Calculations on BaWN₃ in #12 with r2SCAN meta-GGA yield a magnetic moment of 0.00 μB per atom.
With r2SCAN meta-GGA, we obtain for BaCu3O4 in Cmmm a magnetic moment of 0.00 μB per atom.